Compound	Case	Theory	Result
MoSSe	free-standing 2D crystal, biaxial strain ε∥ = -1%	GFN1-xTB (tight binding)	strain-induced change in total energy 2.010 meV per atom; average in-plane stress (tensile positive) -1.038 N/m
SnGa2Te4	free-standing 2D crystal	GGA-PBEsol	mean nearest-neighbour (NN) spacing 2.845 Å; geometric thickness (center to center of the outermost atoms) 10.28 Å; a 4.086 Å; mean distance between the gallium site and the 6 closest atoms 2.875 Å